DFT results

Zr2Co5B4 (Fmmm) / r2SCAN / electrons per atom (filled shells, Zr 4d) 2.9 / band centre from the Fermi level (filled shells, Zr 4d) -2.93 eV / electrons per atom (filled shells, Co 3d) 7.8 / band centre from the Fermi level (filled shells, Co 3d) -2.58 eV / electrons per atom (filled shells, B 2p) 2.6 / band centre from the Fermi level (filled shells, B 2p) -4.29 eV
ordered Cu3Sn0.5Si0.5 (Pmm2) / r2SCAN / wavelength (dip in reflectance) 660 nm / reflectance (dip in reflectance) 39 %
Ta2NbC2 (C2/c) / r2SCAN / elastic constant (C11) 463 GPa / elastic constant (C12) 160 GPa / elastic constant (C13) 179 GPa / elastic constant (C22) 409 GPa / elastic constant (C23) 152 GPa / elastic constant (C33) 456 GPa
Ni4PdZn5 (P4/mmm) / r2SCAN (remark: elastically unstable) / elastic constant (C11) 161 GPa / elastic constant (C12) 196 GPa / elastic constant (C13) 147 GPa / elastic constant (C33) 220 GPa / elastic constant (C44) 107 GPa / elastic constant (C66) 119 GPa
K2NaLiO2 (Ibam) / r2SCAN / hole mass (along c) 2.6 m_e / hole mass (along a) 3.8 m_e / hole mass (along b) 11 m_e
UHBrCl (R3m) / r2SCAN+rVV10 / hole mass (in the ab plane) 14 m_e
Zr2FeCu (Fm-3m) / r2SCAN / net magnetic moment 0.07 μB per atom
HfTaP (Pnma) / r2SCAN / nearest neighbours (Ta–P) 2.52 Å / nearest neighbours (Hf–P) 2.69 Å
C15H9BrN6O8 (P-1) / r2SCAN+rVV10 / formation energy -0.05 eV per atom
Na3Mg2RhO6 (C2/m) / HSE06 / calculated band gap 1.47 eV
TiOI (Pmmn) / r2SCAN+U+rVV10 / mean electron effective mass 1.30 electron masses
antimonyl bromide (C2/m) / HSE06 / calculated band gap 2.53 eV
ZnTiNb2O8 (P2) / r2SCAN / nearest neighbours (Nb–O) 1.87 Å / nearest neighbours (Ti–O) 1.89 Å / nearest neighbours (Zn–O) 2.03 Å
Zr4Rh2N (Fd-3m) / r2SCAN / absorption of a small sphere in water (400 to 700 nm) 13 μm²/μm³ / absorption of a small sphere in water (700 to 1350 nm) 5.6 μm²/μm³
Pd12Au3Ga (P4/mmm) / r2SCAN / volume 15.3 Å³ per atom
Co2NiGe (P4/mmm) / r2SCAN / plasma frequency 2.76 eV / rms Fermi velocity 3.21 ×10⁵ m/s / resistivity times mean free path 22.1 ×10⁻¹⁶ Ω m² / lowest plasma frequency 2.58 eV / highest plasma frequency 3.10 eV / resistivity times mean free path along best axis 19.2 ×10⁻¹⁶ Ω m²
Tl2SrSnCl6 (R3) / r2SCAN+rVV10 shifted to the HSE06 gap / refractive index at long wavelengths 1.93 / electronic permittivity 3.73 / refractive index at 589 nm 1.99 / birefringence at long wavelengths 0.036 / birefringence at 589 nm 0.037 / Abbe number 21
Zr5Ga3O (P63/mcm) / r2SCAN / reflectance (450 nm) 48 % / reflectance (550 nm) 48 % / reflectance (633 nm) 50 % / reflectance (650 nm) 50 %
Sr2PdAuP2 (P-6m2) / r2SCAN / shear modulus 39.6 GPa / Young's modulus 101 GPa / Poisson ratio 0.28 / density 6.63 g/cm³ / hydrostatic bulk modulus 72.7 GPa / universal anisotropy index 0.29
MgPt4 (I4/m) / r2SCAN / unscreened plasma energy of free electrons 3.36 eV / least unscreened plasma energy over polarisations 3.28 eV / plasmonic quality −ε1/ε2 at 633 nm 0.16 / sunlight absorbed by an opaque piece 35 % / daylight through a 10 nm film 13 % / width of hyperbolic range 0.00 eV
Sr2PdAlO6 (I4/m) / r2SCAN / colour CIELAB (L*) 56 / colour CIELAB (a*) -4 / colour CIELAB (b*) -7 / colour CIELAB (C*) 8
MgRhGa2 (Cmcm) / r2SCAN / interband ε2 (3 eV) 15 / interband ε2 (5 eV) 9.9
Ti2MoSn (P4/mmm) / r2SCAN / nearest neighbours (Ti–Mo) 2.75 Å / nearest neighbours (Ti–Sn) 2.90 Å
KTl2PaS4 (P2/m) / r2SCAN+rVV10 / electron mass (along [101]) 1.4 m_e / electron mass (along b) 3.6 m_e / electron mass (at 2° from [10−1]) 25 m_e